With OFR2, we obtain for Al1 O6 Pb1 Sn1 Ti1 [Pm] (remark: doubtful: the cell and its end members may not have kept one structure) an energy of mixing from PbTi2SnO6 and PbAl2SnO6 in the Amm2 structure of 61.74 meV/atom.